crystal; case; functional; remark; calculated mean energy of the third-lowest impurity band in the gap (above the valence band edge) [eV]; calculated bottom of the third-lowest impurity band in the gap (above the valence band edge) [eV]; calculated top of the third-lowest impurity band in the gap (above the valence band edge) [eV]; filling of the third-lowest impurity band in the gap [%]; share on Tl of the third-lowest impurity band in the gap [%]; share on Tl's neighbors of the third-lowest impurity band in the gap [%]
thallium-doped 4H-SiC (P6_3mc) containing 3.0×10²¹ cm⁻³ of substitutional Tl_C (6.25% of that sublattice); periodically repeated neutral dopants, h site coordinated by 4 Si, r2SCAN lattice constants of the pristine host, site symmetry 3m, no SOC; HSE06 on r²SCAN geometries; "not checked against measurements; the structure may be peculiar to so small a cell; another form is close in energy, and other methods may prefer it"; 2.87; 2.50; 3.62; 50; 32; 26